Crystal; Symmetry; System; Theory; Remark; Result
GeSb2SeTe3; R3m; sheet, 1 layer; DFT (LDA); doubtful; VBM depth below vacuum 5.3 eV
Rb2NiF6; Fm-3m; -; PBEsol+U; -; "calculated widest gap in the density of states around EF 5.188 eV; calculated electronic gap between occupied and empty levels 2.300 eV"
Hf2CuAl3; Cm; (010) surface, 8.6 Å film; DFT-PBEsol; -; mean density of states in a window of roughly ±0.2 eV centred on EF 0.538 states/eV per atom
trigonal Al3As2P3SbTl3; P31m, no. 157; V(As) (q = 0), 36-atom simulation cell, with respect to the elemental phases; DFT (LDA); doubtful: it includes the strain energy of another functional's geometry; defect formation enthalpy ΔHf 2.9 eV